formula	symmetry	case	functional	remark	result
NaTl2BiI6	R3	Se substituting for I (site 1 of 2), 1 in 18	DFT-LDA	-	total spin magnetic moment of the cell 1 μ_B; maximum site-projected spin moment 0.175 μ_B
Ba2Sr4N3H3	C2/m	-	GGA-PBEsol	-	bulk modulus B 39 GPa
SrCa$_{2}$Ir	Cmcm	(001) facet, 18.4 Å thick film	mBEEF	-	work function Φ 2.85 eV
HfTaS3Se	Pm	-	TM	doubtful: it includes the strain energy of another functional's geometry	formation energy -1.30 eV atom⁻¹